Simulation summary

Compound  Space group  Case  Functional  Remark  Result
adsorbate-free Mo (110) facet  -  O atom (bonded to H and C, and to Mo of the surface) of intact adsorbed MeOH, surface concentration Γ = 0.89 nm⁻²  r2SCAN ΔSCF on r2SCAN+rVV10 geometries  not checked against measurements; at best metastable, as a reacted form is lower  core-level O 1s binding-energy shift (relative to O bonded to H and C in gaseous MeOH, after adding the adsorbate-free surface's work function) -0.96 eV; initial-state part of the O 1s shift (relative to O bonded to H and C in gaseous MeOH, after adding the adsorbate-free surface's work function) 2.58 eV; final-state (screening) part of the O 1s shift (relative to O bonded to H and C in gaseous MeOH, after adding the adsorbate-free surface's work function) -3.54 eV
wurtzite Al0.75Sc0.25N doped with 2.08% Lu on the cation sites  -  cell and ions relaxed to zero stress, single Al35Sc12LuN48 SQS cell  HSE06 on r2SCAN+rVV10 geometries  this method missed its lab check  calculated energy band gap (counting any defect levels) 4.79 eV
chlorine incorporated substitutionally at one site in the highest atomic plane of the stepped ruthenium (10-15) surface  -  relaxed Cl position: off-site  BEEF-vdW on rescaled rev-vdW-DF2 geometries  the same calculation in rev-vdW-DF2 missed its lab check on pure metals  E_sub (Cl from HCl(g) − ½H2(g), Ru to Ru(s)) -1.15 eV; segregation energy E_seg with respect to the same type of site at a depth of 3.9 Å (negative if this site is favoured) -5.55 eV
a-InGaZnO4 at a low density of 5.24 g/cm³  -  In atom (neighbours O at 2.02, 2.06, 2.14, 2.18 and 2.31 Å; nearest metal Ga at 3.02 Å; 4.73 Å from the defect) at an O vacancy (charge +1; the missing O was bonded to 2 Ga and 1 Zn; nearest metals Ga at 1.8 Å, Zn at 2.1 Å, Ga at 2.7 Å, Zn at 3.1 Å and Zn at 3.6 Å)  HSE06 on r2SCAN geometries  a learned potential made the glass; this form is never the stable one in HSE06  Ns↑ − Ns↓ in the atom's PAW sphere 0.001 electrons; l = 1 projected spin population in the atom's PAW augmentation sphere 0.001 electrons; d contribution to the atomic spin moment inside the PAW sphere 0.001 electrons
cubic Ag  Fm-3m  -  PBEsol + non-self-consistent spin-orbit coupling on rescaled r2SCAN geometries  not checked against measurements  bulk Sharvin conductance per unit area in the [001] direction at 300 K 0.870 ×10¹⁵ S/m²
orthorhombic Co1 P1 W1  Pnma  r²SCAN geometry, b < a < c setting  r2SCAN + Boltzmann transport with a constant mean free path  this method missed its lab check; the mean Hall coefficient's sign depends on the scattering that is assumed; the bands' parts of the mean Hall coefficient nearly cancel, so unequal scattering could change even its sign; so anisotropic that a polycrystal's value can lie far from the mean  low-field Hall coefficient R0 for H ∥ a at T = 295 K 1.39 ×10⁻¹⁰ m³/C; ordinary Hall coefficient for B ∥ b and ωcτ ≪ 1 at 295 K (RH < 0 for electrons) -4.54 ×10⁻¹⁰ m³/C; initial slope dρ_H/dB of the ordinary Hall resistivity at 295 K for B ∥ c (negative if electron-like) -0.926 ×10⁻¹⁰ m³/C; ordinary RH at 295 K (low-field limit, directional average, negative if electron-like) -1.36 ×10⁻¹⁰ m³/C
clean Si(001)-(2×1) surface  -  band of the antisymmetric Ge-H stretch of GeH2 bonded to Ge (one mode per cell) at the reacting site after the step Ge2H6(g) → Ge2H5* + H* (at neighbouring atoms of two dimers in one row (bare Si and bare Si)), simulation cell of 2.4 nm²  rev-vdW-DF2  not checked against measurements; the product may have lower forms  IIR per cell (E ⊥ surface) 0.9 km/mol
gaseous Hf(MeCp)2  -  name: bis(methylcyclopentadienyl)hafnium  ωB97M-V//ωB97X-D3(BJ)  a ground state's spin is unsure  change in cation energy upon geometry optimization from the neutral structure -0.21 eV
gaseous [Sn(OEt)2]2  -  -  PBE0-D3(BJ)  -  min. d(Sn-O) (central atom–ligand) 1.991 Å; largest Sn-O separation between central Sn and a ligand O 2.173 Å; central Sn atomic charge from intrinsic atomic orbitals 0.94 e; Bader charge of the central Sn atom 1.37 e; intramolecular distance between the two central atoms 3.498 Å
wurtzite AlN with Mg on 12.5% of the cation sites and Ti on 12.5% of the cation sites  -  stress-free, one quasi-random Al36Mg6Ti6N48 cell, lowest unconstrained path found for polarization reversal in 48 formula units  r²SCAN  not checked against measurements  ΔEsw (switching barrier) 67.8 meV per formula unit
the reaction RhF4* → RhF3* + F* on Al/Rh-terminated RhAl(110)  -  -  rev-vdW-DF2  further bonds break past the saddle  breaking Rh-F bond distance at the TS 3.02 Å; magnitude of the imaginary vibrational wavenumber at the saddle point, slab kept rigid 80 cm-1; q_ads(TS), net Bader charge -2.70 e; zero-point energy correction to the forward activation energy -0.04 eV
the gas-phase ion-pair formation e⁻ + [ZnF2]2 → ZnF2⁺ + ZnF2⁻ + e⁻  -  -  r2SCAN-D4//ωB97X-D3(BJ)  not checked against measurements  thermodynamic threshold energy at 0 K 13.11 eV